Computed values

| crystal | space group | case | theory | remark | ionization energy [eV] | expt. |
|---|---|---|---|---|---|---|
| AlAs | - | (110) film, about 10 Å thick | BLYP+D3(BJ) | - | 5.0 | - |
| KI (110) surface | Pm-3m | 9.2-Å-thick slab | HSEsol | - | 5.7 | KI (Fm-3m): ionisation energy = 7 eV (approximate intrinsic photoelectric threshold, photoemission threshold) |
| In6Te3Se2S | - | ultrathin sheet | PBEsol | doubtful | 5.6 | - |
| MgZnO2 (10-10) surface | R-3m | 5.3-Å-thick slab | LDA | - | 5.3 | - |
| CdSnCl4 | C2/m | ultrathin sheet, thickness 1 layer | rev-vdW-DF2 | - | 6.9 | - |
| HfPtS2Se2 | Pm | sheet, 2 layers | PBE0@PBE | doubtful | 6.0 | - |
| MgIn2Se4 | R-3m | ultrathin sheet, 2 layers thick | HSEsol | - | 6.0 | - |
| InGaSSe | R3m | ultrathin sheet, thickness 1 layer | LDA | doubtful | 6.5 | - |
| CdHgTe2 | R3m | (11-20) surface, 9.2 Å film | PBEsol | - | 5.1 | - |
| In2SeS | P6_3mc | ultrathin sheet, 2 layers thick | r²SCAN+D3(BJ) | doubtful | 6.3 | - |
| cubic GaP (110) surface | - | 3.8-Å-thick slab | RPBE | - | 5.6 | ionisation energy = 5.98 eV (single crystal, (110) face, 1x1 surface) |
| γ-CuBr (110) surface | - | 8.1-Å-thick slab | LDA | doubtful: this method may have relaxed the cell to another structure than the given one | 5.5 | - |